DFT results

Crystal & Space group & Case & Functional & Result \\
\hline
layered perovskite Sr₂RuO₄ & - & biaxial ε∥ = -1.5%, (001) plane & CHGNet 0.3.0 (machine-learned potential) & strain-induced change in total energy 4.113 meV atom⁻¹; mean in-plane stress σ∥ (positive = tensile) -3.541 GPa \\
tistarite (Ti₂O₃) & - & +1.5% strain along the [0001] axis, no transverse cell relaxation & DFT (PBEsol) & strain-induced change in total energy 2.199 meV atom⁻¹; applied uniaxial stress (σ > 0 for tension) 4.875 GPa \\
ordered Sn₀.₅Ge₂.₅N₄ & R3̄m, no. 166 & (112̄0) plane strained biaxially by -2.4%, remaining dimensions unchanged & DFT (PBEsol) & strain-induced change in total energy 22.84 meV atom⁻¹; mean in-plane stress σ∥ (positive = tensile) -14.94 GPa \\
PtPdSe₄ & P2₁/c, no. 14 & +1.6% strain along the [001] axis, no transverse cell relaxation & DFT (PBEsol) & strain-induced change in total energy 3.033 meV atom⁻¹; applied uniaxial stress (σ > 0 for tension) 3.004 GPa \\
ilmenite-type LiNbO₃ & - & biaxial ε∥ = +1.2%, (0001) plane & r2SCAN+D3(BJ) & strain-induced change in total energy 3.160 meV atom⁻¹; mean in-plane stress σ∥ (positive = tensile) 3.868 GPa \\
hcp Cu & - & biaxial ε∥ = +3%, (112̄0) plane & MEAM (force field) & strain-induced change in total energy 15.13 meV atom⁻¹; mean in-plane stress σ∥ (positive = tensile) 6.746 GPa \\
In₂GaN₃ & Cm, no. 8 & biaxial ε∥ = -1%, (010) plane & DFT (PBEsol) & strain-induced change in total energy 2.476 meV atom⁻¹; mean in-plane stress σ∥ (positive = tensile) -2.694 GPa \\
CaZrO₃ & P3m1, no. 156 & biaxial ε∥ = +2%, (0001) plane & SevenNet-l3i5+D3(BJ) (machine-learned potential) & strain-induced change in total energy 8.689 meV atom⁻¹; mean in-plane stress σ∥ (positive = tensile) 5.260 GPa \\
GeNiSi & F-43m & +1% biaxial strain in the (001) plane & PET-MAD-S 1.6 (machine-learned potential) & strain-induced change in total energy 1.709 meV atom⁻¹; mean in-plane stress σ∥ (positive = tensile) 1.948 GPa \\
ordered CsCl₀.₂Br₀.₈ & I4/m, no. 87 & +3% [100]/[001] shear strain & PET-OMat-S (machine-learned potential) & strain-induced change in total energy 0.471 meV atom⁻¹; τ_shear 0.102 GPa \\
WMoPt₃Al₇ & P312, no. 149 & biaxial ε∥ = -4.5%, (112̄0) plane & PET-OMat-S (machine-learned potential) & strain-induced change in total energy 52.08 meV atom⁻¹; mean in-plane stress σ∥ (positive = tensile) -12.51 GPa \\
C40 CrSi₂ & - & biaxial ε∥ = -1.5%, (0001) plane & DFT (r2SCAN) & strain-induced change in total energy 8.065 meV atom⁻¹; mean in-plane stress σ∥ (positive = tensile) -7.675 GPa \\
C15 ScAl2 & Fd-3m & +0.75% uniaxial strain along [111] & PET-OMAD-S (machine-learned potential) & strain-induced change in total energy 0.399 meV atom⁻¹; applied uniaxial stress (σ > 0 for tension) 0.970 GPa \\
LiScS₂ & R3̄m, no. 166 & (0001) plane strained biaxially by -3%, remaining dimensions unchanged & DFT (PBEsol) & strain-induced change in total energy 18.02 meV atom⁻¹; mean in-plane stress σ∥ (positive = tensile) -5.868 GPa \\
GeSSe & P3m1, no. 156 & +1% strain along the [11̄00] axis, no transverse cell relaxation & PBE+D3 & strain-induced change in total energy 0.859 meV atom⁻¹; applied uniaxial stress (σ > 0 for tension) 1.258 GPa \\
ordered Sc₀.₂₅In₀.₂₅Al₀.₂₅Ga₀.₂₅N & Imma, no. 74 & biaxial ε∥ = +1.6%, (010) plane & PET-OMat-S (machine-learned potential) & strain-induced change in total energy 6.924 meV atom⁻¹; mean in-plane stress σ∥ (positive = tensile) 6.444 GPa \\